Within r²SCAN, trigonal cesium hexafluororhenate(IV) (Cs2ReF6) (P-3m1) is found to have a maximum local moment m_max of 1.48 μ_B, a volume magnetization μ_0M of 0.00 T and an energy by which FM order is favored over the best competing order of -1 meV per magnetic atom.